Computed values

Task: estimate the DFT-r2SCAN result for rhombohedral Cd1 Hg2 Li4 Pd1 (R3m, no. 160).
Answer: density 7.80 g/cm^3, energy relative to competing phases 32 meV per atom, cohesion energy 1.90 eV atom⁻¹ and DOS(E_F) 0.34 per eV per atom

Q: What does DFT-r2SCAN give for cubic F3 P1 Zn3 (Pm3̄m, no. 221)?
A: The density is 4.89 g/cm^3, the energy relative to competing phases is 184 meV per atom and the cohesion energy is 3.07 eV atom⁻¹.

Task: estimate the r2SCAN+rVV10 result for tetragonal Au1 P1 Rb1 (P4/nmm, no. 129).
Answer: density 5.41 g/cm^3, energy relative to competing phases 173 meV per atom, cohesion energy 3.10 eV atom⁻¹ and DOS(E_F) 0.15 per eV per atom

Task: estimate the r2SCAN+rVV10 result for CsBa2HfS4Cl (I4/mcm).
Answer: density 4.59 g/cm^3, energy relative to competing phases 38 meV per atom and cohesion energy 5.08 eV atom⁻¹

Task: estimate the DFT-r2SCAN result for Tl3SbS3 (R3m).
Answer: density 6.79 g/cm^3, energy relative to competing phases -8 meV per atom and cohesion energy 2.96 eV atom⁻¹

Q: What does DFT-r2SCAN give for trigonal Cu2 Li1 P2 Y1 (P3̄m1, no. 164)?
A: The density is 5.27 g/cm^3, the energy relative to competing phases is -36 meV per atom, the cohesion energy is 4.28 eV atom⁻¹ and the DOS(E_F) is 0.05 per eV per atom.

Task: estimate the r2SCAN+rVV10 result for trigonal I2 Ru1 Y2 (P3̄m1, no. 164).
Answer: density 5.79 g/cm^3, cohesion energy 4.55 eV atom⁻¹ and DOS(E_F) 0.209 per eV per atom

Task: estimate the r2SCAN+rVV10 result for YAcCF2 (P3m1).
Answer: density 7.01 g/cm^3, energy relative to competing phases 125 meV per atom and cohesion energy 6.07 eV atom⁻¹